Computed values

CoNiB2 (space group Pmn21, #31) by DFT-HSE06 => electronic density of states near the Fermi level (within about 0.2 eV) 0.216 states/eV per atom
Sc6Os3RuAu2 (space group I4mm, #107) by DFT-r2SCAN => calculated energy gap 0.00 eV
Ba4PBr5 (space group Immm, #71) by DFT-PBEsol => Debye temperature Θ_D from the average sound velocity 163.1 K
ordered WIn0.5Ga0.5O4 (space group Imm2, #44), P = 4.5 GPa by DFT-r2SCAN => atomic volume 11.1 Å³/atom
CsNa2ScP2O8 (space group P-3m1) by SevenNet-l3i5 (machine-learned potential) => elastic stiffness c44 42.12 GPa, Hill-averaged Poisson ratio 0.258, longitudinal wave speed c_L in a polycrystal 5.823 km s⁻¹, aggregate shear-wave velocity V_S 3.324 km s⁻¹, Debye temperature Θ_D from the average sound velocity 454.5 K
PbZnSe2 (space group Pmn21, #31), at the lattice parameters of HgZnSe2 by DFT-HSE06 (remark: doubtful: a control may not isolate what it is meant to, or may not be quite as described) => calculated lowest direct band-gap energy E_dir 1.674 eV
MgHg6Te7 (space group R3m, #160), +1.6% strain along [0001], no Poisson relaxation by DFT-PBEsol => lowest ω_opt(Γ) (< 0 if imaginary) 13.16 1/cm
Cu2TeI5Br (space group P1) by HSE06+D3(BJ) (remark: doubtful) => electron effective mass m* 0.79 m_e
Rb2TaF4 (space group Fmmm, #69) by DFT-HSE06 => atomic volume 19.2 Å³/atom
TaRu3 (space group P63/mmc, #194) by DFT-PBEsol (remark: without LO-TO splitting) => maximum zone-center phonon frequency (no LO-TO splitting) 232 1/cm
ordered Sr0.2Ca0.8O (space group C2/m, #12), biaxial ε_∥ = +0.8%, (001) plane by r²SCAN+D4 => mean clamped-ion dielectric constant 3.523, polarization-averaged long-wavelength refractive index 1.877
Mo2WRu3Ni6 (space group C2/m, #12), biaxial ε_∥ = -3.6%, (001) plane by PET-OMat-S (machine-learned potential) => lowest ω_opt(Γ) (< 0 if imaginary) 90.54 1/cm
InB2N2P (space group I-4m2, #119) by DFT-r2SCAN => elastic stiffness c33 394.9 GPa, elastic stiffness c44 105.4 GPa, Hill-averaged Poisson ratio 0.249, Vickers hardness (empirical model) 17.35 GPa, longitudinal wave speed c_L in a polycrystal 8.290 km s⁻¹, aggregate shear-wave velocity V_S 4.790 km s⁻¹
KNO3 (space group R32) by DFT-r2SCAN => formation energy from the elements -1.04 eV atom⁻¹ [experimental value: KNO3 (Pnma): formation enthalpy -492.5 kJ/mol, or -1.021 eV/atom (298 K)]
Cd4S3Se (space group P3m1) by DFT-PBEsol => atomic volume 25.6 Å³/atom
YPd2Al3 (space group P6/mmm) by PET-OMAD-S (machine-learned potential) => B_0 111 GPa
Na2YBiTe3Se (space group Pm, #6), biaxial ε_∥ = +2%, (010) plane by PET-MAD-S 1.6 (machine-learned potential) => elastic strain energy 4.062 meV atom⁻¹, average in-plane stress (σ_xx + σ_yy)/2 (tensile > 0) 1.037 GPa
MoCu2Ni (space group P4/mmm), on the lattice of MoRu2Ni by WC => magnetic moment 0.68 μ_B/atom
chalcopyrite lithium gallium diselenide by DFT-PBEsol => static dielectric constant κ 8.7
YFI2 (space group P63/mmc, #194) by PET-MAD-S 1.6+D3(BJ) (machine-learned potential) => atomic volume 28.0 Å³/atom
In2BNP2 (space group Cm) by MACE-MPA-0 (machine-learned potential) => atomic volume 17.3 Å³/atom
aluminium antimonate (space group P3121, #152) by DFT-r2SCAN => lowest ω_opt(Γ) (< 0 if imaginary) 31.87 1/cm, mean clamped-ion dielectric constant 2.795, polarization-averaged long-wavelength refractive index 1.672, linear birefringence (e-ray index minus o-ray index) 0.020
CsRbLi4I6 (space group C2/m) by DFT-PBEsol => hole effective mass m_h* harmonically averaged over directions 0.703 m_e, Voigt–Reuss–Hill shear modulus 7.63 GPa, Hill-averaged Young's modulus 19.67 GPa, Hill-averaged Poisson ratio 0.290, longitudinal wave speed c_L in a polycrystal 2.534 km s⁻¹
Al7Sb (space group P-6m2, #187) by DFT (LDA) => formation energy from the elements 0.12 eV atom⁻¹